We ran r2SCAN on CuBiLa<sub>2</sub>S<sub>5</sub> (space group Pnma, No. 62) and found that its number of electrons in occupied 3d states per Cu atom is 9.7, its Cu 3d-band center vs. VBM (occupied states) is -1.87 eV, its number of electrons in occupied 3p states per S atom is 4.7 and its S 3p-band center vs. VBM (occupied states) is -2.93 eV. When TaTlKBr<sub>6</sub> (space group P-31c, No. 163) is calculated with r2SCAN+rVV10, the number of electrons in occupied 3p states per K atom is 6.0, the K 3p-band center vs. VBM (occupied states) is -14.43 eV, the number of electrons in occupied 6s states per Tl atom is 2.0, the Tl 6s-band center vs. VBM (occupied states) is -5.20 eV, the number of electrons in occupied 6p states per Tl atom is 0.8 and the number of electrons in occupied 5d states per Ta atom is 3.5. When Pt<sub>2</sub>NiSe<sub>4</sub> (space group Fd-3m, No. 227) is calculated with r2SCAN, the number of electrons in occupied 3d states per Ni atom is 8.9, the occupied Ni 3d band centre relative to E<sub>F</sub> is -1.64 eV, the number of electrons in occupied 5d states per Pt atom is 8.5, the occupied Pt 5d band centre relative to E<sub>F</sub> is -4.40 eV, the number of electrons in occupied 4p states per Se atom is 4.4 and the occupied Se 4p band centre relative to E<sub>F</sub> is -4.55 eV. We ran r2SCAN on Au<sub>5</sub>Pd<sub>2</sub>La<sub>4</sub> (space group P2/m, No. 10) and found that its number of electrons in occupied 5d states per Au atom is 9.6 and its occupied Au 5d band centre relative to E<sub>F</sub> is -4.87 eV. When SnCa<sub>7</sub>N<sub>6</sub> (space group Ibam, No. 72) is calculated with r2SCAN, the number of electrons in occupied 5s states per Sn atom is 1.0, the Sn 5s-band center vs. VBM (occupied states) is -8.19 eV, the number of electrons in occupied 5p states per Sn atom is 1.3, the Sn 5p-band center vs. VBM (occupied states) is -2.86 eV, the number of electrons in occupied 2p states per N atom is 4.7 and the N 2p-band center vs. VBM (occupied states) is -1.09 eV. When PuOSe (space group P4/nmm, No. 129) is calculated with r2SCAN, the number of electrons in occupied 4p states per Se atom is 4.3 and the Se 4p-band center vs. VBM (occupied states) is -2.27 eV. When CrNb (space group Pm-3m, No. 221) is calculated with r2SCAN, the number of electrons in occupied 4d states per Nb atom is 4.2, the occupied Nb 4d band centre relative to E<sub>F</sub> is -2.15 eV, the number of electrons in occupied 3d states per Cr atom is 5.1 and the occupied Cr 3d band centre relative to E<sub>F</sub> is -1.58 eV. When Zn<sub>5</sub>Ir<sub>2</sub>La<sub>5</sub> (space group C2/m, No. 12) is calculated with r2SCAN, the number of electrons in occupied 5d states per La atom is 2.5, the occupied La 5d band centre relative to E<sub>F</sub> is -1.99 eV, the number of electrons in occupied 4f states per La atom is 0.2, the occupied La 4f band centre relative to E<sub>F</sub> is -1.60 eV, the number of electrons in occupied 5d states per Ir atom is 8.2 and the occupied Ir 5d band centre relative to E<sub>F</sub> is -2.53 eV. We ran r2SCAN on Pd<sub>5</sub>MgYAs<sub>2</sub> (space group P4/mmm, No. 123) and found that its number of electrons in occupied 4d states per Y atom is 1.9, its occupied Y 4d band centre relative to E<sub>F</sub> is -3.28 eV, its number of electrons in occupied 4d states per Pd atom is 9.4, its occupied Pd 4d band centre relative to E<sub>F</sub> is -3.28 eV, its number of electrons in occupied 4s states per As atom is 1.5 and its occupied As 4s band centre relative to E<sub>F</sub> is -12.53 eV. We ran r2SCAN on MgGa5 (space group Cm) and found that its number of electrons in occupied 4s states per Ga atom is 1.3, its occupied Ga 4s band centre relative to E<sub>F</sub> is -5.44 eV, its number of electrons in occupied 4p states per Ga atom is 2.0 and its occupied Ga 4p band centre relative to E<sub>F</sub> is -4.05 eV. When Al(OH)2I·2H2O (space group C2/c) is calculated with r2SCAN+rVV10, the number of electrons in occupied 5p states per I atom is 5.6 and the I 5p-band center vs. VBM (occupied states) is -0.39 eV. We ran r2SCAN on Al<sub>3</sub>CuPt<sub>4</sub>La<sub>2</sub> (space group P-4m2, No. 115) and found that its number of electrons in occupied 5d states per La atom is 2.1, its occupied La 5d band centre relative to E<sub>F</sub> is -2.86 eV, its number of electrons in occupied 4f states per La atom is 0.2, its occupied La 4f band centre relative to E<sub>F</sub> is -2.27 eV, its number of electrons in occupied 5d states per Pt atom is 9.0 and its occupied Pt 5d band centre relative to E<sub>F</sub> is -3.83 eV.